Simulation summary

| Crystal | Space group | System | Method | Remark | Result |
|---|---|---|---|---|---|
| GaAs | Cmc21 | under +1% of biaxial strain in the (10-10) plane | GGA-PBEsol | - | lattice constant a 4.028 Å; lattice constant b 6.870 Å; lattice constant c 6.640 Å |
| Zr2SiGe | P21/m | Nb substituting for Zr (next to 3 Ge and 4 Si), 25% Nb | GGA-PBE | - | lattice constant a 5.297 Å; lattice constant b 3.823 Å; lattice constant c 7.008 Å; mean distance from the doped site to its 7 nearest neighbours 2.780 Å; change in volume per atom -3.138 % |
| WRuN | P4/nmm, No. 129 | (100) surface, 5.7 Å thick film | vdW-DF-C09 | doubtful: the cells may differ in a second way, such as a distortion that only some of them made, so their differences needn't come from the stated change | work function 4.9 eV |
| PtCoO2 | R-3m, No. 166 | (11-20) surface, 8.4 Å thick film | GGA-PBEsol | - | density of states within about 0.2 eV of the Fermi level 0.525 states/eV per atom |
| TiSSe | P63mc, No. 186 | - | PBE+D3(BJ) | - | volume 20 Å³ per atom |
| InTe | Fm-3m | (110) surface, 17.4 Å film | revPBE+D3(BJ) | - | work function 4.1 eV |
| Cd5SSe2Te2 | R3m, No. 160 | Sb_Te (site 1 of 2), Sb doping level: 16.7% | GGA-PBE | doubtful: the moment doesn't fit the electron count, so bands are partly filled on this k-mesh | net spin moment of the cell 0.556 μB; largest spin moment on one atom 0.099 μB |
| CoNiAl2 | P21 | (100) surface, 9.2 Å film | GGA-PBE | - | density of states within about 0.2 eV of the Fermi level 0.642 states/eV per atom |